At the r2SCAN+rVV10 level, Bi4Pb7Te13 [P-1] shows a formation energy from the elements of -0.37 eV per atom.
According to r2SCAN+rVV10, AlCuSeTe [Cc] has a magnetization M of 0.00 μB/atom.
At the HSE06 hybrid DFT level, cinnabar-type mercuric selenide shows a computed E_gap of 1.42 eV. In the lab, HgSe (F-43m) shows a band gap of 0.0 eV (zero-gap material).
According to r2SCAN+rVV10, TmN [Fm-3m] has a formation energy from the elements of -2.19 eV per atom. As measured, TmN (Fm-3m) has a formation enthalpy of -334 kJ/mol, or -1.73 eV/atom (rock salt).
According to r2SCAN+U, FeGaO6Rh2 [Pmmn] has a computed E_gap of 1.30 eV.
According to r2SCAN meta-GGA, BiMg2S8Sc3 [R-3m] has a B_0 of 71 GPa.
According to optB86b-vdW, 1T-GeS2 [P-3m1] has a formation energy from the elements of -0.27 eV per atom. When GeS2 (phase not stated) is measured, the formation enthalpy is -125.4 kJ/mol (298 K).
At the r2SCAN+rVV10 level, HgSSeTa [Pc] shows an average volume per atom of 22.8 A^3/atom.